First-principles data

formula & case & theory & remark & surface energy (mean of both faces, relative to the crystal and free HF and H2O at 0 K) [J/m²] & E_rel w.r.t. bulk monoclinic P21/c, HF(g) and H2O(g) at 0 K [meV per cation] & bulk energy difference ΔE, parent phase minus monoclinic (P21/c) phase [meV per cation] & total-energy change from the pristine slab per charge pair introduced at the surfaces, with HF as reactant and H2O as product (negative = exothermic) [eV] & vacuum level difference between the polar faces (positive minus negative) [eV] \\
\hline
free-standing (101) slab of polar orthorhombic (Pca21) HfO2 with 8 cation layers & polar direction c, 36 Å² surface cell with 1 F⁻ attached to the positive face and 1 O exchanged for F on the negative face & LDA on r2SCAN+rVV10 geometries & not checked against measurements & 1.27 & 409.8 & 48.6 & -4.243 & -0.58 \\